{"formula": "In-Ga-Zn oxide (amorphous, 3:1:2 metal atomic ratio)", "case": "In atom (bonded to 5 O at 2.07 to 2.34 Å), defect-free, quenched sample 3", "xc": "r2SCAN", "remark": "such values missed their lab check, which had only other elements; a learned potential made the glass", "¹¹⁵In NQCC (C_Q) [MHz]": -148, "electric field gradient asymmetry parameter": 0.45}
{"formula": "amorphous In-Zn oxide (In:Zn = 1:3)", "case": "In atom (bonded to 6 O; 3.81 Å from the defect) at an O vacancy (charge +2; the missing O was bonded to 2 In and 2 Zn; nearest metals Zn at 1.8 Å, Zn at 2.4 Å, In at 2.6 Å, Zn at 2.6 Å and In at 2.7 Å)", "xc": "LAK on r2SCAN geometries", "remark": "such values missed their lab check, which had only other elements; a learned potential made the glass", "¹¹⁵In NQCC (C_Q) [MHz]": -113}
{"formula": "amorphous InGaZnO4 (a-InGaZnO4)", "case": "In atom (bonded to 6 O; 3.99 Å from the defect) at an O vacancy holding two H (charge 0; as two H on metals; the missing O was bonded to 3 In and 1 Zn; nearest metals In at 2.1 Å, In at 2.3 Å, Zn at 2.3 Å, In at 2.4 Å and Zn at 2.9 Å)", "xc": "LAK on r2SCAN geometries", "remark": "such values missed their lab check, which had only other elements; a learned potential made the glass; includes a lasting rearrangement of the glass", "¹¹⁵In NQCC (C_Q) [MHz]": -193}
{"formula": "In-Ga-Zn oxide (amorphous, 2:1:2 metal atomic ratio)", "case": "In atom (bonded to 6 O; to 5 O without the defect; 2.81 Å from the defect) at interstitial H (charge -1; as a hydroxyl; nearest metals Zn at 2.5 Å, In at 2.6 Å, Ga at 2.6 Å, Zn at 2.6 Å and Zn at 2.7 Å)", "xc": "r2SCAN", "remark": "such values missed their lab check, which had only other elements; a learned potential made the glass; it may ionize in a larger cell; metals trap two of the electrons, and in HSE06 such forms are almost never as stable as charge +1", "¹¹⁵In NQCC (C_Q) [MHz]": 186, "electric field gradient asymmetry parameter": 0.77}
{"formula": "In-Ga-Zn oxide (amorphous, 2:1:3 metal atomic ratio)", "case": "In atom (bonded to 6 O at 2.11 to 2.46 Å), defect-free, quenched sample 1", "xc": "LAK on r2SCAN geometries", "remark": "such values missed their lab check, which had only other elements; a learned potential made the glass", "¹¹⁵In NQCC (C_Q) [MHz]": -132}
{"formula": "In-Ga-Zn oxide (amorphous, 3:1:1 metal atomic ratio)", "case": "In atom (bonded to 5 O at 2.10 to 2.24 Å), defect-free, quenched sample 4", "xc": "r2SCAN with semicore states", "remark": "such values missed their lab check, which had only other elements; a learned potential made the glass", "¹¹⁵In NQCC (C_Q) [MHz]": 185}
{"formula": "amorphous In-Ga oxide (In:Ga = 3:1)", "case": "In atom (bonded to 5 O; 3.93 Å from the defect) at an O vacancy holding one H (charge -1; as H on metal; the missing O was bonded to 3 In and 1 Ga; nearest metals Ga at 1.3 Å, In at 1.7 Å, In at 2.6 Å, In at 2.6 Å and In at 3.7 Å)", "xc": "r2SCAN", "remark": "such values missed their lab check, which had only other elements; a learned potential made the glass; metals trap two of the electrons, and in HSE06 such forms are almost never as stable as charge +1", "¹¹⁵In NQCC (C_Q) [MHz]": -153, "electric field gradient asymmetry parameter": 0.26}
{"formula": "In-Ga-Zn oxide (amorphous, 2:2:1 metal atomic ratio)", "case": "In atom (bonded to 4 O at 2.03 to 2.08 Å), defect-free, quenched sample 6", "xc": "LAK on r2SCAN geometries", "remark": "such values missed their lab check, which had only other elements; a learned potential made the glass", "¹¹⁵In NQCC (C_Q) [MHz]": -222}
{"formula": "In-Ga-Zn oxide (amorphous, 5:1:3 metal atomic ratio)", "case": "In atom (bonded to 6 O; 3.99 Å from the defect) at an O vacancy (charge +2; the missing O was bonded to 2 In, 1 Ga and 1 Zn; nearest metals In at 2.3 Å, In at 2.3 Å, Zn at 2.5 Å, Ga at 2.9 Å and In at 3.3 Å)", "xc": "r2SCAN", "remark": "such values missed their lab check, which had only other elements; a learned potential made the glass; the structure isn't a minimum in HSE06; includes a lasting rearrangement of the glass", "¹¹⁵In NQCC (C_Q) [MHz]": -91, "electric field gradient asymmetry parameter": 0.20}
{"formula": "In-Ga-Zn oxide (amorphous, 1:4:1 metal atomic ratio)", "case": "In atom (with a share of the trapped electrons; neighbours O at 2.03, 2.21, 2.52 and 2.55 Å; nearest metal Ga at 2.59 Å; 2.82 Å from the defect) at an O vacancy holding one H (charge -1; as H on metal; the missing O was bonded to 3 Ga; nearest metals Ga at 1.8 Å, Ga at 2.0 Å, Ga at 2.3 Å, In at 2.8 Å and Ga at 2.9 Å)", "xc": "r2SCAN", "remark": "such values missed their lab check, which had only other elements; a learned potential made the glass; metals trap two of the electrons, and in HSE06 such forms are almost never as stable as charge +1; includes a lasting rearrangement of the glass", "¹¹⁵In NQCC (C_Q) [MHz]": -511, "electric field gradient asymmetry parameter": 0.78}
{"formula": "amorphous In-Zn oxide (In:Zn = 1:1)", "case": "In atom (bonded to 6 O at 2.11 to 2.40 Å), defect-free, quenched sample 1", "xc": "HSE06 on r2SCAN geometries", "remark": "such values missed their lab check, which had only other elements; a learned potential made the glass", "¹¹⁵In NQCC (C_Q) [MHz]": 186}
{"formula": "amorphous In-Ga-Zn oxide (In:Ga:Zn = 1:3:2)", "case": "In atom (bonded to 5 O at 2.06 to 2.31 Å), defect-free, quenched sample 4", "xc": "r2SCAN with semicore states", "remark": "such values missed their lab check, which had only other elements; a learned potential made the glass; the sign means little, as η is near 1", "¹¹⁵In NQCC (C_Q) [MHz]": 188}